compound; space group; theory; lowest Γ-point phonon frequency excluding acoustic modes (imaginary reported as negative) [cm⁻¹]
calcium peroxide; Cmcm; GGA-PBEsol; 27.45
Ga2B2AsBi3; C2; r²SCAN; 55.81